HISS run on PuH3 (P63/mmc) finished: highest spin moment of any atom = 4.097 Bohr magnetons
SCAN run on O₆RuSrTe (P312, #149), under biaxial strain of -0.75% in the (0001) plane finished: highest spin moment of any atom = 1.496 Bohr magnetons
HSE06 hybrid DFT run on CrF₆Hf (I4/mmm, #139), alternating spin-up and spin-down (110) planes finished: highest spin moment of any atom = 3.760 Bohr magnetons
HSE06 hybrid DFT run on NiGe2F6 (C2/m) finished: highest spin moment of any atom = 1.802 Bohr magnetons
DFT-LDA run on CuTe₂V (P2₁/m, #11), up-up-down-down magnetic structure finished: highest spin moment of any atom = 1.404 Bohr magnetons, total energy difference ΔE relative to the FM-initialised state = -8.332 meV per V atom
DFT (PBEsol) run on N₂SbU₂ (P3̄m1, #164) (remark: doubtful) finished: highest spin moment of any atom = 1.090 Bohr magnetons
DFT (PBEsol) run on CuF₆MgNa₂ (R3, #146) finished: highest spin moment of any atom = 0.781 Bohr magnetons
PBEsol+D3(BJ) run on C8H20AsLiO4 (C2/c), at 3 GPa finished: highest spin moment of any atom = 0.724 Bohr magnetons